Computed values

According to LDA, the (010) surface plane of orthorhombic SnGeO₄ (Cmmm) (13.1 Å film) has an ionisation energy of 7.76 eV.